Simulation summary

At the G₀W₀@r²SCAN level, CdSiP2 (I-42d) (on the r2SCAN structure) shows a computed least direct gap of 2.12 eV. When it is measured, the smallest direct gap is 2.71 eV (300 K, reflectance spectra). According to DFT (r2SCAN), scheelite SrWO4 (I41/a) has a computed least direct gap of 4.92 eV.